{"formula": "monoclinic (P21/c) HfO2 with Al on 6.25% of the cation sites and compensating vacancies on 1.56% of the O sites", "case": "clamped to the polar phase's (001) plane at +1% biaxial strain, in its own lowest orientation, one quasi-random Hf30Al2O63 cell", "xc": "r2SCAN+rVV10", "effective coordination number of Al": 5.2, "mean bond length of Al [Å]": 1.916, "effective coordination number of Hf": 6.6, "mean bond length of Hf [Å]": 2.111, "effective coordination number of O": 3.3, "mean bond length of O [Å]": 2.099}